Computed values

## cubic GaAs, point defect In<sub>Ga</sub>
DD-RSH-CAM results
d<sub>NN</sub>(In–As) at q = 0: 2.57 Å
magnitude of the In displacement from its lattice site for defect charge 0: 0.03 Å